First-principles data

| Formula | System | Theory | Remark | Result |
|---|---|---|---|---|
| octafluorocyclobutane adsorbed on fluorinated wurtzite ZnO(10-10), with 11.9 F per nm² | coverage 0.75 per nm², intact | r2SCAN+rVV10 | the surface is metastable, as it has a lower form | total Bader charge summed over the adsorbate atoms, net of nuclear charge -0.02 e; adsorption-induced vacuum level shift -0.11 eV |
| isolated Co adatom on one Pd layer pseudomorphic with Cu(100) | - | r2SCAN+rVV10 | the adatom is partly embedded, or the surface buckles under it; probably depends on the cell's size; the added element's arrangement is assumed | adatom–surface-atom exchange energy -0.147 eV |